First-principles data

| Compound | Case | Theory | Shortest bond from adsorbate O to surface Mo [Å] |
|---|---|---|---|
| O atom adsorbed on Mo(110) at a PF$_{3}$ precoverage of 3.6 nm⁻² | cell cross-section 1.12 nm^2 | rev-vdW-DF2 | 2.03 |